Task: estimate the RPBE result for atomic N on bare WC(0001) terminated by W (surface coverage 1.14 /nm²).
Answer: shortest bond from adsorbate N to surface W 2.02 angstrom